Crystal  Case  Theory  Remark  Result
the gas-phase protolysis AlH2(C2H5) + H2 → AlH3 + C2H6  -  transition-state theory with Eckart tunneling on PW6B95-D3(BJ)//ωB97X-D3(BJ)  the same calculation in ωB97M-V missed its lab check on rates  log10 of the high-pressure-limit rate constant (cm³ molecule⁻¹ s⁻¹) at 100 °C -25.6; log10 of the high-pressure-limit rate constant (cm³ molecule⁻¹ s⁻¹) at 200 °C -22.9; log10 of the high-pressure-limit rate constant (cm³ molecule⁻¹ s⁻¹) at 300 °C -21.1; log10 of the high-pressure-limit rate constant (cm³ molecule⁻¹ s⁻¹) at 400 °C -19.7
gas-phase oxidative addition Mo(EtCp)2 + HCl → MoH(EtCp)2Cl  -  transition-state theory with Eckart tunneling on PW6B95-D3(BJ)//ωB97X-D3(BJ)  the same calculation in ωB97M-V missed its lab check on rates; needs a change of spin, so may be far slower; may be far slower at low pressure  log10 k (k in cm³ molecule⁻¹ s⁻¹, 100 °C, triplet path, high-pressure limit) -13.3; log10 k (k in cm³ molecule⁻¹ s⁻¹, 200 °C, triplet path, high-pressure limit) -13.3; log10 k (k in cm³ molecule⁻¹ s⁻¹, 300 °C, triplet path, high-pressure limit) -13.3; log10 k (k in cm³ molecule⁻¹ s⁻¹, 400 °C, triplet path, high-pressure limit) -13.3
gas-phase reaction Si(CH3)4 + CH3OH → Si(CH3)3(OCH3) + CH4  -  transition-state theory with Eckart tunneling on ωB97M-V//ωB97X-D3(BJ)  this method missed its lab check on rates  log10 of the high-pressure-limit rate constant (cm³ molecule⁻¹ s⁻¹) at 100 °C -39.8; log10 of the high-pressure-limit rate constant (cm³ molecule⁻¹ s⁻¹) at 200 °C -34.3; log10 of the high-pressure-limit rate constant (cm³ molecule⁻¹ s⁻¹) at 300 °C -30.7; log10 of the high-pressure-limit rate constant (cm³ molecule⁻¹ s⁻¹) at 400 °C -28.1
formation of Rh(CO)4 and NH3 from RhH(CO)4 and NH2 via gas-phase abstraction  -  transition-state theory with Eckart tunneling on PW6B95-D3(BJ)//ωB97X-D3(BJ)  not checked against measurements; overstated, as the saddle lies below the reactants  log10 of the high-pressure-limit rate constant (cm³ molecule⁻¹ s⁻¹) at 100 °C -12.1; log10 of the high-pressure-limit rate constant (cm³ molecule⁻¹ s⁻¹) at 200 °C -12.2; log10 of the high-pressure-limit rate constant (cm³ molecule⁻¹ s⁻¹) at 300 °C -12.2; log10 of the high-pressure-limit rate constant (cm³ molecule⁻¹ s⁻¹) at 400 °C -12.2
abstraction Ga(C2H5)3(g) + Cl(g) → Ga(CH3CH)(C2H5)2(g) + HCl(g)  -  transition-state theory with Eckart tunneling on r²SCAN-D4//ωB97X-D3(BJ)  in ωB97M-V at 300 °C it's limited by collisions, so only an upper bound; overstated, as the saddle lies below the reactants; the pair may be trapped as a complex  log10 of the high-pressure-limit rate constant (cm³ molecule⁻¹ s⁻¹) at 100 °C -9.4; log10 of the high-pressure-limit rate constant (cm³ molecule⁻¹ s⁻¹) at 200 °C -9.3; log10 of the high-pressure-limit rate constant (cm³ molecule⁻¹ s⁻¹) at 300 °C -9.3; log10 of the high-pressure-limit rate constant (cm³ molecule⁻¹ s⁻¹) at 400 °C -9.3
gas-phase reaction Hf(OH)3F + H2O → Hf(OH)4 + HF  -  transition-state theory with Eckart tunneling on PBE0-D3(BJ)//ωB97X-D3(BJ)  the same calculation in ωB97M-V missed its lab check on rates  log10 of the high-pressure-limit rate constant (cm³ molecule⁻¹ s⁻¹) at 100 °C -16.8; log10 of the high-pressure-limit rate constant (cm³ molecule⁻¹ s⁻¹) at 200 °C -15.3; log10 of the high-pressure-limit rate constant (cm³ molecule⁻¹ s⁻¹) at 300 °C -14.5; log10 of the high-pressure-limit rate constant (cm³ molecule⁻¹ s⁻¹) at 400 °C -14.2
the gas-phase ligand exchange TaBr5 + GeH4 → TaHBr4 + GeH3Br  -  transition-state theory with Eckart tunneling on ωB97M-V//ωB97X-D3(BJ)  not checked against measurements  log10 of the high-pressure-limit rate constant (cm³ molecule⁻¹ s⁻¹) at 100 °C -24.8; log10 of the high-pressure-limit rate constant (cm³ molecule⁻¹ s⁻¹) at 200 °C -22.3; log10 of the high-pressure-limit rate constant (cm³ molecule⁻¹ s⁻¹) at 300 °C -20.7; log10 of the high-pressure-limit rate constant (cm³ molecule⁻¹ s⁻¹) at 400 °C -19.6
the gas-phase ligand exchange Pt(CH2CHCH2)2 + Ga(CH3)3 → Pt(CH2CHCH2)(CH3) + Ga(CH2CHCH2)(CH3)2  -  transition-state theory with Eckart tunneling on PBE0-D3(BJ)//ωB97X-D3(BJ)  not checked against measurements; a lower saddle may exist  log10 of the high-pressure-limit rate constant (cm³ molecule⁻¹ s⁻¹) at 100 °C -24.8; log10 of the high-pressure-limit rate constant (cm³ molecule⁻¹ s⁻¹) at 200 °C -21.1; log10 of the high-pressure-limit rate constant (cm³ molecule⁻¹ s⁻¹) at 300 °C -19.5; log10 of the high-pressure-limit rate constant (cm³ molecule⁻¹ s⁻¹) at 400 °C -18.8
gas-phase reaction MoOCl4 + HBr → MoOBrCl3 + HCl  -  transition-state theory with Eckart tunneling on CCSD(T)//ωB97X-D3(BJ)  the same calculation in ωB97M-V missed its lab check on rates; its basis overbinds saddles with such heavy atoms, so the barrier is probably too low  log10 of the high-pressure-limit rate constant (cm³ molecule⁻¹ s⁻¹) at 100 °C -18.7; log10 of the high-pressure-limit rate constant (cm³ molecule⁻¹ s⁻¹) at 200 °C -17.5; log10 of the high-pressure-limit rate constant (cm³ molecule⁻¹ s⁻¹) at 300 °C -16.7; log10 of the high-pressure-limit rate constant (cm³ molecule⁻¹ s⁻¹) at 400 °C -16.2
the gas-phase oxidative addition CuCp + HCl → CuHCpCl  -  transition-state theory with Eckart tunneling on CCSD(T)//ωB97X-D3(BJ)  the same calculation in ωB97M-V missed its lab check on rates; a large T1 diagnostic; needs a change of spin, so may be far slower; may be far slower at low pressure; a path in another spin may be far faster; its basis overbinds saddles with such heavy atoms, so the barrier is probably too low  log10 k (k in cm³ molecule⁻¹ s⁻¹, 100 °C, triplet path, high-pressure limit) -35.3; log10 k (k in cm³ molecule⁻¹ s⁻¹, 200 °C, triplet path, high-pressure limit) -30.3; log10 k (k in cm³ molecule⁻¹ s⁻¹, 300 °C, triplet path, high-pressure limit) -27.0; log10 k (k in cm³ molecule⁻¹ s⁻¹, 400 °C, triplet path, high-pressure limit) -24.6
exchange reaction MoH3Cl(g) + SiH4(g) → MoH4(g) + SiH3Cl(g)  -  transition-state theory with Eckart tunneling on r²SCAN-D4//ωB97X-D3(BJ)  not checked against measurements  log10 of the high-pressure-limit rate constant (cm³ molecule⁻¹ s⁻¹) at 100 °C -22.2; log10 of the high-pressure-limit rate constant (cm³ molecule⁻¹ s⁻¹) at 200 °C -20.2; log10 of the high-pressure-limit rate constant (cm³ molecule⁻¹ s⁻¹) at 300 °C -18.8; log10 of the high-pressure-limit rate constant (cm³ molecule⁻¹ s⁻¹) at 400 °C -17.8
gas-phase reaction Hf(CH3O)(MeCp)2(CH3) + HOSiH2OSiH2OH → Hf(OSiH2OSiH2OH)(CH3O)(MeCp)(CH3) + MeCpH  path: direct proton transfer from the second OH; second reactant: a molecular model of a pair of neighbouring silanols; surface modeled: silica; MeCpH: 1-methylcyclopentadiene  transition-state theory with Eckart tunneling on PW6B95-D3(BJ)//ωB97X-D3(BJ)  not checked against measurements; part of the path wasn't followed, so the barrier may be higher  log10 of the high-pressure-limit rate constant (cm³ molecule⁻¹ s⁻¹) at 100 °C -21.5; log10 of the high-pressure-limit rate constant (cm³ molecule⁻¹ s⁻¹) at 200 °C -20.7; log10 of the high-pressure-limit rate constant (cm³ molecule⁻¹ s⁻¹) at 300 °C -20.1; log10 of the high-pressure-limit rate constant (cm³ molecule⁻¹ s⁻¹) at 400 °C -19.7
the gas-phase ligand exchange GeCl4 + In(CH3)3 → GeCl3CH3 + In(CH3)2Cl  -  transition-state theory with Eckart tunneling on ωB97M-V//ωB97X-D3(BJ)  not checked against measurements  log10 of the high-pressure-limit rate constant (cm³ molecule⁻¹ s⁻¹) at 100 °C -25.2; log10 of the high-pressure-limit rate constant (cm³ molecule⁻¹ s⁻¹) at 200 °C -23.2; log10 of the high-pressure-limit rate constant (cm³ molecule⁻¹ s⁻¹) at 300 °C -21.8; log10 of the high-pressure-limit rate constant (cm³ molecule⁻¹ s⁻¹) at 400 °C -20.8
gas-phase reaction Pt(CH3)2(CO)2 + N2H4 → Pt(NH2NH)(CH3)(CO)2 + CH4  -  transition-state theory with Eckart tunneling on CCSD(T)//ωB97X-D3(BJ)  the same calculation in ωB97M-V missed its lab check on rates; its basis overbinds saddles with such heavy atoms, so the barrier is probably too low  log10 of the high-pressure-limit rate constant (cm³ molecule⁻¹ s⁻¹) at 100 °C -38.3; log10 of the high-pressure-limit rate constant (cm³ molecule⁻¹ s⁻¹) at 200 °C -33.4; log10 of the high-pressure-limit rate constant (cm³ molecule⁻¹ s⁻¹) at 300 °C -30.1; log10 of the high-pressure-limit rate constant (cm³ molecule⁻¹ s⁻¹) at 400 °C -27.7
gas-phase reaction of Ni(CO)3 with PH3 giving the oxidative-addition product NiH(PH2)(CO)3  -  transition-state theory with Eckart tunneling on CCSD(T)//ωB97X-D3(BJ)  the same calculation in ωB97M-V missed its lab check on rates; a large T1 diagnostic; a far lower saddle may exist; may be far slower at low pressure; its basis overbinds saddles with such heavy atoms, so the barrier is probably too low  log10 of the high-pressure-limit rate constant (cm³ molecule⁻¹ s⁻¹) at 100 °C -27.5; log10 of the high-pressure-limit rate constant (cm³ molecule⁻¹ s⁻¹) at 200 °C -24.5; log10 of the high-pressure-limit rate constant (cm³ molecule⁻¹ s⁻¹) at 300 °C -22.5; log10 of the high-pressure-limit rate constant (cm³ molecule⁻¹ s⁻¹) at 400 °C -21.0
exchange reaction RuOF4(g) + SiCl4(g) → RuOClF3(g) + SiCl3F(g)  -  transition-state theory with Eckart tunneling on ωB97M-V//ωB97X-D3(BJ)  not checked against measurements  log10 of the high-pressure-limit rate constant (cm³ molecule⁻¹ s⁻¹) at 100 °C -23.2; log10 of the high-pressure-limit rate constant (cm³ molecule⁻¹ s⁻¹) at 200 °C -21.4; log10 of the high-pressure-limit rate constant (cm³ molecule⁻¹ s⁻¹) at 300 °C -20.2; log10 of the high-pressure-limit rate constant (cm³ molecule⁻¹ s⁻¹) at 400 °C -19.3
gas-phase reaction W(CH3)6 + N2H4 → W(NH2NH)(CH3)5 + CH4  -  transition-state theory with Eckart tunneling on PW6B95-D3(BJ)//ωB97X-D3(BJ)  the same calculation in ωB97M-V missed its lab check on rates  log10 of the high-pressure-limit rate constant (cm³ molecule⁻¹ s⁻¹) at 100 °C -23.9; log10 of the high-pressure-limit rate constant (cm³ molecule⁻¹ s⁻¹) at 200 °C -22.4; log10 of the high-pressure-limit rate constant (cm³ molecule⁻¹ s⁻¹) at 300 °C -21.3; log10 of the high-pressure-limit rate constant (cm³ molecule⁻¹ s⁻¹) at 400 °C -20.4
gas-phase reaction RuF5 + HI → RuF4I + HF  -  transition-state theory with Eckart tunneling on PBE0-D3(BJ)//ωB97X-D3(BJ)  the same calculation in ωB97M-V missed its lab check on rates; in ωB97M-V at 300 °C it's limited by collisions, so only an upper bound; overstated, as the saddle lies below the reactants  log10 of the high-pressure-limit rate constant (cm³ molecule⁻¹ s⁻¹) at 100 °C -9.6; log10 of the high-pressure-limit rate constant (cm³ molecule⁻¹ s⁻¹) at 200 °C -9.6; log10 of the high-pressure-limit rate constant (cm³ molecule⁻¹ s⁻¹) at 300 °C -9.5; log10 of the high-pressure-limit rate constant (cm³ molecule⁻¹ s⁻¹) at 400 °C -9.6
gas-phase ligand exchange WH2Cp2 + AlI3 → WHCp2I + AlHI2  -  transition-state theory with Eckart tunneling on PBE0-D3(BJ)//ωB97X-D3(BJ)  not checked against measurements; the pair may be trapped as a complex  log10 of the high-pressure-limit rate constant (cm³ molecule⁻¹ s⁻¹) at 100 °C -19.5; log10 of the high-pressure-limit rate constant (cm³ molecule⁻¹ s⁻¹) at 200 °C -18.8; log10 of the high-pressure-limit rate constant (cm³ molecule⁻¹ s⁻¹) at 300 °C -18.4; log10 of the high-pressure-limit rate constant (cm³ molecule⁻¹ s⁻¹) at 400 °C -18.0
insertion reaction GeCl4 + SiHCl → GeCl3SiHCl2 in the gas phase  -  transition-state theory with Eckart tunneling on ωB97M-V//ωB97X-D3(BJ)  this method missed its lab check on rates; may be far slower at low pressure  log10 of the high-pressure-limit rate constant (cm³ molecule⁻¹ s⁻¹) at 100 °C -15.2; log10 of the high-pressure-limit rate constant (cm³ molecule⁻¹ s⁻¹) at 200 °C -15.0; log10 of the high-pressure-limit rate constant (cm³ molecule⁻¹ s⁻¹) at 300 °C -14.8; log10 of the high-pressure-limit rate constant (cm³ molecule⁻¹ s⁻¹) at 400 °C -14.7
gas-phase reaction W(CH3)6 + HI → W(CH3)5I + CH4  -  transition-state theory with Eckart tunneling on ωB97M-V//ωB97X-D3(BJ)  this method missed its lab check on rates  log10 of the high-pressure-limit rate constant (cm³ molecule⁻¹ s⁻¹) at 100 °C -20.3; log10 of the high-pressure-limit rate constant (cm³ molecule⁻¹ s⁻¹) at 200 °C -19.0; log10 of the high-pressure-limit rate constant (cm³ molecule⁻¹ s⁻¹) at 300 °C -18.2; log10 of the high-pressure-limit rate constant (cm³ molecule⁻¹ s⁻¹) at 400 °C -17.6
the gas-phase protolysis Si(CH3)3(N(CH3)2) + PH3 → CH3Si(CH3)2PH2 + HN(CH3)2  -  transition-state theory with Eckart tunneling on PW6B95-D3(BJ)//ωB97X-D3(BJ)  the same calculation in ωB97M-V missed its lab check on rates  log10 of the high-pressure-limit rate constant (cm³ molecule⁻¹ s⁻¹) at 100 °C -34.5; log10 of the high-pressure-limit rate constant (cm³ molecule⁻¹ s⁻¹) at 200 °C -30.1; log10 of the high-pressure-limit rate constant (cm³ molecule⁻¹ s⁻¹) at 300 °C -27.3; log10 of the high-pressure-limit rate constant (cm³ molecule⁻¹ s⁻¹) at 400 °C -25.3
formation of SiH(CH2)(CH3)2 and CHF3 from SiH(CH3)3 and CF3 via gas-phase abstraction  -  transition-state theory with Eckart tunneling on ωB97M-V//ωB97X-D3(BJ)  -  log10 of the high-pressure-limit rate constant (cm³ molecule⁻¹ s⁻¹) at 100 °C -17.8; log10 of the high-pressure-limit rate constant (cm³ molecule⁻¹ s⁻¹) at 200 °C -17.1; log10 of the high-pressure-limit rate constant (cm³ molecule⁻¹ s⁻¹) at 300 °C -16.6; log10 of the high-pressure-limit rate constant (cm³ molecule⁻¹ s⁻¹) at 400 °C -16.2
the gas-phase ligand exchange SiHCl3 + SiH4 → SiH2Cl2 + SiH3Cl  -  transition-state theory with Eckart tunneling on r²SCAN-D4//ωB97X-D3(BJ)  not checked against measurements  log10 of the high-pressure-limit rate constant (cm³ molecule⁻¹ s⁻¹) at 100 °C -38.2; log10 of the high-pressure-limit rate constant (cm³ molecule⁻¹ s⁻¹) at 200 °C -32.8; log10 of the high-pressure-limit rate constant (cm³ molecule⁻¹ s⁻¹) at 300 °C -29.3; log10 of the high-pressure-limit rate constant (cm³ molecule⁻¹ s⁻¹) at 400 °C -26.8